Relaxed structures from a DFT study of WF6 adsorbed on bare α-Al2O3(1-102)

They can include metastable forms and reference structures, such as a clean host or a free molecule. Learned potentials proposed many of the starting structures, and made any amorphous part.

A slab (Al60F6O90W), relaxed in r2SCAN+rVV10 with the first 50 atoms held:
157
Lattice="10.7983 0 0 0.6738 11.2722 0 0 0 30" pbc="T T F"
O 1.942 0.214 5
O 6.597 0.615 5
O 8.556 2.468 5
O 2.412 2.869 5
O 4.371 4.723 5
O 9.026 5.123 5
O 10.985 6.977 5
O 4.841 7.378 5
O 6.8 9.231 5
O 0.657 9.632 5
Al 8.32 0.701 5.405
Al 1.066 1.7 5.405
Al 4.136 2.955 5.405
Al 7.68 3.955 5.405
Al 10.749 5.21 5.405
Al 3.495 6.209 5.405
Al 6.565 7.464 5.405
Al 10.109 8.464 5.405
Al 2.38 9.719 5.405
Al 5.924 10.718 5.405
O 10.227 0.906 5.92
O 4.373 1.151 5.92
O 6.042 3.16 5.92
O 10.987 3.405 5.92
O 1.858 5.415 5.92
O 6.802 5.66 5.92
O 8.472 7.669 5.92
O 2.618 7.914 5.92
O 4.287 9.924 5.92
O 9.231 10.169 5.92
Al 2.884 0.315 6.686
Al 6.163 1.457 6.686
Al 9.498 2.569 6.686
Al 1.978 3.712 6.686
Al 5.314 4.824 6.686
Al 8.592 5.966 6.686
Al 1.129 7.078 6.686
Al 4.408 8.221 6.686
Al 7.743 9.333 6.686
Al 11.021 10.475 6.686
O 7.975 1.323 7.135
O 1.775 1.754 7.135
O 3.791 3.577 7.135
O 8.389 4.008 7.135
O 10.404 5.831 7.135
O 4.204 6.263 7.135
O 6.22 8.086 7.135
O 10.818 8.517 7.135
O 2.035 10.34 7.135
O 6.633 10.772 7.135
O 5.485 1.726 8.414
O 10.088 2.151 8.407
O 1.306 3.981 8.407
O 5.907 4.403 8.416
O 7.915 6.23 8.412
O 1.727 6.66 8.412
O 3.735 8.492 8.411
O 8.34 8.914 8.411
O 10.345 10.744 8.411
O 4.153 11.174 8.414
Al 8.593 0.928 8.805
Al 1.097 2.06 8.795
Al 4.408 3.183 8.806
Al 7.719 4.308 8.804
Al 11.024 5.432 8.803
Al 3.536 6.559 8.806
Al 6.841 7.686 8.804
Al 10.15 8.812 8.804
Al 2.652 9.947 8.802
Al 5.965 11.072 8.804
O 7.095 0.096 9.498
O 1.235 0.353 9.501
O 2.91 2.357 9.51
O 7.844 2.6 9.5
O 9.525 4.601 9.496
O 3.662 4.852 9.51
O 5.344 6.854 9.497
O 10.278 7.104 9.496
O 1.158 9.116 9.494
O 6.095 9.363 9.496
Al 3.037 0.648 10.192
Al 6.35 1.772 10.196
Al 9.633 2.9 10.201
Al 2.177 4.024 10.206
Al 5.48 5.145 10.201
Al 8.781 6.268 10.198
Al 1.284 7.407 10.19
Al 4.601 8.531 10.183
Al 7.905 9.658 10.186
Al 11.205 10.789 10.189
O 0.653 2.808 10.546
O 4.846 0.542 10.585
O 9.461 0.973 10.586
O 5.259 3.219 10.592
O 7.287 5.037 10.591
O 1.093 5.473 10.583
O 3.098 7.314 10.574
O 7.706 7.729 10.579
O 9.712 9.562 10.579
O 3.516 9.993 10.581
O 0.613 7.716 11.849
O 2.36 0.975 11.874
O 6.963 1.373 11.863
O 9.019 3.173 11.891
O 2.743 3.59 11.933
O 4.79 5.439 11.857
O 9.407 5.869 11.857
O 5.217 8.131 11.852
O 7.243 9.95 11.855
O 1.036 10.392 11.855
Al 1.203 2.41 12.222
Al 5.481 0.115 12.29
Al 8.805 1.283 12.332
Al 4.568 3.49 12.325
Al 7.913 4.591 12.331
Al 0.406 5.725 12.303
Al 3.705 6.892 12.291
Al 7.033 7.99 12.307
Al 10.304 9.146 12.308
Al 2.825 10.215 12.289
O 2.206 6.095 13.031
O 4.644 10.545 13.039
O 10.619 1.532 13.09
O 4.693 1.779 13.091
O 6.383 3.785 13.08
O 0.592 4.003 13.08
O 7.146 6.294 13.065
O 8.821 8.305 13.076
O 2.973 8.553 13.073
O 9.586 10.815 13.075
Al 3.14 0.886 13.536
Al 6.624 1.987 13.598
Al 5.519 5.486 13.585
Al 9.051 6.495 13.592
Al 1.324 7.75 13.578
Al 4.875 8.738 13.589
Al 7.95 10.008 13.591
Al 0.693 11.011 13.592
Al 2.403 4.401 13.704
Al 9.741 3.229 13.835
O 6.378 0.215 13.983
O 8.336 2.06 14.004
O 4.152 4.312 13.978
O 8.807 4.742 13.991
O 10.783 6.572 13.97
O 4.635 6.973 13.981
O 6.594 8.841 13.987
O 11.261 9.244 13.987
O 2.431 11.096 13.991
F 2.29 2.386 14.091
F 1.842 4.625 15.422
O 10.525 3.134 15.524
F 1.875 2.41 16.906
W 0.659 3.809 16.855
F 10.487 5.379 16.879
F 1.893 4.749 17.912
F 10.526 3.112 18.256
